Cl2NaO2U [Amm2, #38] | r²SCAN+U | energy of formation -2.68 eV/atom
B2CuO6Sr2 [C2/m, #12] | r²SCAN+U | energy of formation -2.70 eV/atom